Within DFT (PBE), Y3Cr13B2 (P6/mmm) is found to have a formation energy from the elements of 0.15 eV per atom. orthorhombic Ge2SSe (Pmn21, No. 31) was studied in rev-vdW-DF2, where its formation energy from the elements equals -0.31 eV per atom. Within PET-MAD-S 1.6 (machine-learned potential), rhombohedral InAlSbAs (R3m, No. 160) is found to have a formation energy from the elements of -0.30 eV per atom. Within MACE-MPA-0 (machine-learned potential), tetragonal AlGa2N2As (I-4m2, No. 119) (remark: doubtful: it relaxed to a cell whose proportions differ from the given one's by over 8%) is found to have a formation energy from the elements of -0.54 eV per atom. Within PET-OMAD-S (machine-learned potential), trigonal In2Ga3ScN6 (P3m1, No. 156) is found to have a formation energy from the elements of -0.54 eV per atom. Within MACE-MPA-0 (machine-learned potential), hexagonal TiNb3C2N2 (P-6m2, No. 187) is found to have a formation energy from the elements of -0.91 eV per atom. L10 CoPt (P4/mmm) (spins ferromagnetic) was studied in DFT (PBEsol), where its formation energy from the elements equals -0.08 eV per atom. Within MACE-MPA-0 (machine-learned potential), orthorhombic MoFeB2 (Pmc21, No. 26) is found to have a formation energy from the elements of -0.38 eV per atom.